Simulation summary

Within r2SCAN+SOC, a (11-20) slab of CuSiAsS in No. 160 (9.4 Å film) (remark: doubtful: it includes the strain energy of another functional's geometry) is found to have a surface energy γ of 0.6 J/m2.
Within HISS, a (11-20) slab of KScS2 in No. 166 (3.8 Å film) is found to have a theoretical Eg of 4.3 eV.